DFT results

| formula | symmetry | functional | cell volume per atom [Å³/atom] |
|---|---|---|---|
| rhombohedral Rb2Te7 | R-3, No. 148 | r²SCAN+rVV10 | 40 |
| tetragonal ZrPS | P4/nmm, No. 129 | r2SCAN | 17 |